compound & system & functional & remark & shortest adsorbate-surface Sc-Sc bond length [Å] & shortest Br–Sc bond length between adsorbate and surface [Å] & Sc–Br bond distance in the adsorbate [Å] \\
\hline
ScBr$_{3}$ adsorbed on the (111) face of Al$_{3}$Sc terminated by both aluminum and scandium and already bearing 10.3 scandium adatoms per square nanometer & surface cell area 1.16 nm² & rev-vdW-DF2 & an adsorbed state may be short-lived; it may split as it lands & 2.89 & 2.64 & 2.65 \\